gas-phase ligand exchange between Nb(CH3)3Cl2 and SiH2Cl2 to form Nb(CH3)2Cl3 and SiH2ClCH3 by transition-state theory with Eckart tunneling on ωB97M-V//ωB97X-D3(BJ) (remark: not checked against measurements) → decadic logarithm of the reaction rate constant in cm³ per molecule per second at 100 °C in the high-pressure limit -36.1, decadic logarithm of the reaction rate constant in cm³ per molecule per second at 200 °C in the high-pressure limit -31.7, decadic logarithm of the reaction rate constant in cm³ per molecule per second at 300 °C in the high-pressure limit -28.8, decadic logarithm of the reaction rate constant in cm³ per molecule per second at 400 °C in the high-pressure limit -26.7
ligand exchange between [SbF(OH)5]⁻ and HF yielding [SbF2(OH)4]⁻ and H2O in aqueous solution by ωB97M-V/SMD//B3LYP-D4 with 12 explicit outer waters plus a DLPNO-CCSD(T) correction found without them (remark: not checked against measurements, and ωB97M-V/SMD's mean absolute error on binding constants is 1.8 log units) → log K_eq at 25 °C 4.6
hydroxylated α-cristobalite SiO2(101) (4.9 OH/nm², single silanols), etch step (*O)3TiF + HF(g) → (*O)2TiF2···*OH (HF adding across the Ti-O back bond; Ti in place of the reacting Si atom), in-plane cell area of 1.63 nm² by transition-state theory on rev-vdW-DF2//r²SCAN+rVV10 (remark: r2SCAN+rVV10 missed its lab check on barriers) → log₁₀ of the barrier-crossing rate (s⁻¹ per free site) from the gas phase at 25 °C and 1 Torr 4.4, log₁₀ of the barrier-crossing rate (s⁻¹ per free site) from the gas phase at 250 °C and 1 Torr 3.6, log₁₀ of the barrier-crossing rate (s⁻¹ per free site) from the gas phase at 600 °C and 1 Torr 3.2, log10 k (k in s⁻¹, reaction from the adsorbed state, 25 °C) 9.1, log10 k (k in s⁻¹, reaction from the adsorbed state, 250 °C) 10.7, log10 k (k in s⁻¹, reaction from the adsorbed state, 600 °C) 11.6
(31-43) twin boundary in hcp rhenium by RPBE (remark: the same calculation in r2SCAN missed its lab check) → E_GB 1.585 J m-2
CHCC/Mo(110) by optB88-vdW//rev-vdW-DF2 (remark: the same calculation in rev-vdW-DF2 missed its lab check) → formation energy relative to CH4(g) and H2(g) 2.74 eV
a single Ni adatom on Ni(100) by RPBE (remark: the same calculation in r2SCAN+rVV10 missed its lab check on metal adatoms) → energy of adsorption from the free atom (negative for stable adsorption) -3.522 eV
In adatom on freestanding 1H-MoS2 (monolayer) with a triple S-column vacancy around one ring by r²SCAN+rVV10 (remark: this method missed its lab check) → binding energy at the most stable site, relative to the free atom (positive = bound) 3.44 eV, ΔE_TS for atom permeation, referenced to the gas-phase atom -1.18 eV, formation energy at the most stable site, referenced to bulk In -0.80 eV, energy of the penetration transition state referenced to bulk In 1.47 eV, lowest-energy-site energy with respect to an adatom on the pristine monolayer -2.04 eV, energy change from an adatom on the pristine sheet to the transition state for crossing the sheet 0.22 eV
t-ZrO2 (110) slab in vacuum (P42/nmc, 6 cation layers), planes indexed using lattice constants 3.6, 3.6, 5.2 Å, after adsorption of 2 NH3 on each face of the 26 Å² cell by LDA on r²SCAN+rVV10 geometries (remark: not checked against measurements; it may have no barrier to the lower form; only metastable) → E_surf (mean of both faces, relative to the crystal and free NH3 at 0 K) 0.44 J m-2, total energy referenced to the bulk monoclinic (P21/c) crystal and isolated NH3 molecules at T = 0 K 174.6 meV per cation, integral adsorption energy per NH3, starting from the uncovered film (negative for exothermic uptake) -1.417 eV